Simulation summary

At the transition-state theory on HSE06-D3(BJ)//r²SCAN+rVV10 with a CCSD(T) cluster correction level, the etch step (*O)3SiF + HF(g) + MeOH(g) → (*O)2SiF2 + *OH + CH3OH(g) (HF breaking the Si-O back bond, with MeOH as the proton's relay) on amorphous SiO2 with 4.1 OH per nm² (at the Si that starts bonded to F at 1.58, O at 1.60, O at 1.61 and O at 1.63 Å, whose 1.63 Å bond breaks, 1.45 nm² cell) (remark: r2SCAN+rVV10 missed its lab check on barriers; one patch of a glass that a learned potential made; one site of one small amorphous model; the reference surface relaxed to a lower form; the surface is metastable, as it has a lower form) shows a common logarithm of the rate coefficient in s⁻¹ for crossing the barrier from the adsorbed state at 25 °C of -0.6, a common logarithm of the rate coefficient in s⁻¹ for crossing the barrier from the adsorbed state at 250 °C of 4.7 and a common logarithm of the rate coefficient in s⁻¹ for crossing the barrier from the adsorbed state at 600 °C of 7.5.

According to transition-state theory on r²SCAN+rVV10, the etch step (*N)2(*NH)Si(OCH3) + HF(g) → (*N)2SiF(OCH3)···*NH2 (HF adding across the Si-N back bond (to *NH)) on NH2/NH-terminated β-Si3N4(0001) (6.0 NH2/nm², 6.0 NH/nm²) (1.50 nm² cell) (remark: this method missed its lab check on barriers) has a common logarithm of the rate coefficient in s⁻¹ for crossing the barrier from the adsorbed state at 25 °C of -13.1, a common logarithm of the rate coefficient in s⁻¹ for crossing the barrier from the adsorbed state at 250 °C of -2.1 and a common logarithm of the rate coefficient in s⁻¹ for crossing the barrier from the adsorbed state at 600 °C of 3.7.